Computed values

r²SCAN+rVV10 run on polar orthorhombic Hf0.5Zr0.5O2 (space group 29) with cation-site Ag at 6.25% and compensating O vacancies on 4.69% of the O sublattice, zero stress, single Hf15Zr15Ag2O61 SQS, homogeneous polarization switching via the tetragonal phase (remark: not checked against measurements; the tetragonal structure is distorted) finished: ΔE(reversed − initial), same dopant site occupancy = 15.4 meV per formula unit, ferroelectric polarization P_s along c, half of the total reversal 2P_s = 35.2 μC/cm²
r2SCAN meta-GGA run on polar orthorhombic (Pca21) HfO2 with La on 6.25% of the cation sites and Ta on 6.25% of the cation sites, (001) film at 0% biaxial strain, one quasi-random Hf28La2Ta2O64 cell, uniform polarization reversal with the polar and spacer layers swapping roles (remark: not checked against measurements) finished: ΔE(reversed − initial), same dopant site occupancy = -3.9 meV per formula unit, ferroelectric polarization P_s along c, half of the total reversal 2P_s = 49.7 μC/cm²
DFT (PBEsol) run on Y/Mo co-substituted Pca2₁ HfO2 (Y on 6.25% of cation sites, Mo on 3.12% of cation sites), zero stress, single Hf29Y2MoO64 SQS, homogeneous polarization switching via the tetragonal phase (remark: not checked against measurements) finished: ΔE(reversed − initial), same dopant site occupancy = -6.2 meV per formula unit, ferroelectric polarization P_s along c, half of the total reversal 2P_s = 53.4 μC/cm²
DFT (PBEsol) run on Al/P co-substituted Pca2₁ Hf0.5Zr0.5O2 (Al on 3.12% of cation sites, P on 3.12% of cation sites), unstressed, a single quasi-random Hf15Zr15AlPO64 supercell, uniform P reversal in which polar and spacer layers trade places (remark: not checked against measurements) finished: ΔE(reversed − initial), same dopant site occupancy = -12.0 meV per formula unit, ferroelectric polarization P_s along c, half of the total reversal 2P_s = 45.0 μC/cm²
DFT (PBEsol) run on Mg/W co-substituted Pca2₁ ZrO2 (Mg on 3.12% of cation sites, W on 3.12% of cation sites), unstressed, a single quasi-random Zr30MgWO64 supercell, uniform P reversal in which polar and spacer layers trade places (remark: not checked against measurements) finished: ΔE(reversed − initial), same dopant site occupancy = -1.1 meV per formula unit, ferroelectric polarization P_s along c, half of the total reversal 2P_s = 53.4 μC/cm²
r2SCAN meta-GGA run on Sc/W co-substituted Pca2₁ HfO2 (Sc on 12.5% of cation sites, W on 6.25% of cation sites), unstressed, a single quasi-random Hf26Sc4W2O64 supercell, uniform P reversal in which polar and spacer layers trade places (remark: not checked against measurements) finished: ΔE(reversed − initial), same dopant site occupancy = -3.1 meV per formula unit, ferroelectric polarization P_s along c, half of the total reversal 2P_s = 47.1 μC/cm²
DFT (PBEsol) run on Y/Ta co-substituted Pca2₁ Hf0.5Zr0.5O2 (Y on 6.25% of cation sites, Ta on 6.25% of cation sites), (001) layer under equibiaxial strain of +2%, one Hf14Zr14Y2Ta2O64 special quasi-random cell, domain-wall-free polarization reversal through the tetragonal phase (remark: not checked against measurements; the tetragonal structure is no minimum here, so the path may pass by others) finished: ΔE(reversed − initial), same dopant site occupancy = -4.0 meV per formula unit, ferroelectric polarization P_s along c, half of the total reversal 2P_s = 45.7 μC/cm²
DFT-LDA run on polar orthorhombic (Pca21) Hf0.75Zr0.25O2 with uncompensated vacancies on 6.25% of the O sites, stress-free, one quasi-random Hf24Zr8O60 cell, uniform polarization reversal with the polar and spacer layers swapping roles (remark: not checked against measurements; an electronic state is unsure) finished: ΔE(reversed − initial), same dopant site occupancy = 18.4 meV per formula unit
r²SCAN+rVV10 run on polar orthorhombic (Pca21) Hf0.5Zr0.5O2 with Se on 6.25% of the anion sites, stress-free, one quasi-random Hf16Zr16O60Se4 cell, uniform polarization reversal through the tetragonal structure (remark: not checked against measurements; the tetragonal structure is no minimum here, so the path may pass by others) finished: ΔE(reversed − initial), same dopant site occupancy = 8.0 meV per formula unit, ferroelectric polarization P_s along c, half of the total reversal 2P_s = 64.9 μC/cm²